DFT results

Q: What does LDA give for Ta2O5 (Pbam) (remark: doubtful: it includes the strain energy of another functional's geometry)?
A: The ΔE_f is -3.04 eV atom⁻¹.
In the lab, Ta2O5 (phase not stated) shows a formation enthalpy of -488.8 kcal/mol, or -3.028 eV/atom (298 K, combustion calorimetry).

Q: What does PBE give for the (001) surface of B20 MnSi (P213) (6.8 Å film)?
A: The magnetic moment is 0.87 μB per atom.